Calculated properties

When Cu1 Pd2 Sc3 (space group P4/mmm) is calculated with PBEsol+DMFT, the largest persistent d-electron local moment in the paramagnet is 0.006 μ_B, the maximum instantaneous local moment of a d shell is 0.738 μ_B and the quasiparticle mass enhancement factor m*/mb is 1.003.

When CuCrO2 (copper(I) chromite) (space group Cmcm) (external pressure of 3 GPa) is calculated with PBEsol+DMFT, the largest persistent d-electron local moment in the paramagnet is 2.877 μ_B and the maximum instantaneous local moment of a d shell is 3.031 μ_B.

When manganese aluminium boride MAB phase is calculated with PBEsol+DMFT, the largest persistent d-electron local moment in the paramagnet is 0.495 μ_B, the maximum instantaneous local moment of a d shell is 1.875 μ_B and the quasiparticle mass enhancement factor m*/mb is 1.661.

When Co2 Ge1 Mn1 (space group Fm-3m) is calculated with PBEsol+DMFT, the largest persistent d-electron local moment in the paramagnet is 3.404 μ_B and the maximum instantaneous local moment of a d shell is 3.584 μ_B.

When NiCN2 (nickel cyanamide) (space group Cmcm) is calculated with PBEsol+DMFT, the largest persistent d-electron local moment in the paramagnet is 1.699 μ_B and the maximum instantaneous local moment of a d shell is 1.789 μ_B.

We ran PBEsol+DMFT on FeF4 (space group Cmmm) (+1.5% uniaxial strain along [100]) (remark: not the ground state) and found that its largest persistent d-electron local moment in the paramagnet is 3.883 μ_B and its maximum instantaneous local moment of a d shell is 3.980 μ_B.

We ran PBEsol+DMFT on Pd1 Pt7 Zr1 (space group Fmm2) and found that its largest persistent d-electron local moment in the paramagnet is 0.057 μ_B, its maximum instantaneous local moment of a d shell is 0.776 μ_B and its quasiparticle mass enhancement factor m*/mb is 1.010.

When As1 Ge1 Rh2 Sr1 (space group Fmm2) is calculated with PBEsol+DMFT, the largest persistent d-electron local moment in the paramagnet is 0.067 μ_B, the maximum instantaneous local moment of a d shell is 1.175 μ_B and the quasiparticle mass enhancement factor m*/mb is 1.083.

When Ag3 Bi6 Ni2 Pt1 (space group R-3) (-0.5% biaxial strain parallel to (0001)) is calculated with PBEsol+DMFT, the largest persistent d-electron local moment in the paramagnet is 0.043 μ_B, the maximum instantaneous local moment of a d shell is 0.955 μ_B and the quasiparticle mass enhancement factor m*/mb is 1.097.

We ran PBEsol+DMFT on TiS2 (titanium disulphide) (space group P42/mnm) (external pressure of 6 GPa) and found that its largest persistent d-electron local moment in the paramagnet is 0.000 μ_B, its maximum instantaneous local moment of a d shell is 1.472 μ_B and its quasiparticle mass enhancement factor m*/mb is 1.083.